[ωB97X-D3(BJ)] gaseous As2⁺, doublet, cation of: diarsenic: arsenic–arsenic distance = 2.154 angstrom
[ωB97X-D3(BJ)] gaseous As2⁻, doublet, anion of: diarsenic: arsenic–arsenic distance = 2.155 angstrom